Simulation summary

1. a-InGaO (In:Ga = 2:1), In atom (with a share of the trapped electrons; neighbours O at 2.15, 2.26 and 2.31 Å; nearest metal Ga at 2.86 Å; 1.5 Å from the defect) at an O vacancy (charge 0; the missing O was bonded to 1 In and 2 Ga; nearest metals In at 1.5 Å, Ga at 1.9 Å, In at 3.2 Å, Ga at 3.2 Å and Ga at 3.4 Å): HSE06 on r2SCAN geometries (remark: such values missed their lab check, which had only other elements; a learned potential made the glass; includes a lasting rearrangement of the glass; the sign means little, as η is near 1) QCC C_Q for In-115 387 MHz, ηQ 0.89
2. a-InGaZnO4 cooled at a rate of 3 × 10¹² K/s, In atom (bonded to 5 O; 3.81 Å from the defect) at interstitial H (charge -1; as H on metal; nearest metals Zn at 1.6 Å, Ga at 1.7 Å, Zn at 3.0 Å, Ga at 3.2 Å and In at 3.3 Å): DFT (r2SCAN) (remark: such values missed their lab check, which had only other elements; a learned potential made the glass; usually not the lowest form at this charge) QCC C_Q for In-115 -253 MHz, ηQ 0.36
3. a-InGaO (In:Ga = 1:1), In atom (bonded to 6 O; 2.67 Å from the defect) at an O vacancy holding one H (charge +1; as H on metal; the missing O was bonded to 3 In and 1 Ga; nearest metals In at 2.5 Å, In at 2.5 Å, In at 2.7 Å, Ga at 2.7 Å and In at 3.0 Å): LAK on r2SCAN geometries (remark: such values missed their lab check, which had only other elements; a learned potential made the glass; includes a lasting rearrangement of the glass) QCC C_Q for In-115 -202 MHz
4. a-InZnO (In:Zn = 5:1), In atom (bonded to 6 O; 3.67 Å from the defect) at an O vacancy (charge +2; the missing O was bonded to 3 In; nearest metals In at 2.3 Å, In at 2.5 Å, In at 3.2 Å, In at 3.6 Å and In at 3.7 Å): HSE06 on r2SCAN geometries (remark: such values missed their lab check, which had only other elements; a learned potential made the glass; includes a lasting rearrangement of the glass) QCC C_Q for In-115 -294 MHz